Calculated properties

intermetallic Ag2GaAl (space group Pmm2, #25) by r2SCAN => distance between the nearest silver and gallium atoms 2.77 Å, distance between the nearest silver and aluminum atoms 2.78 Å
intermetallic LaMg4Rh2 (space group P4_2/mnm, #136) by r2SCAN => distance between the nearest magnesium and rhodium atoms 2.71 Å, distance between the nearest lanthanum and rhodium atoms 2.93 Å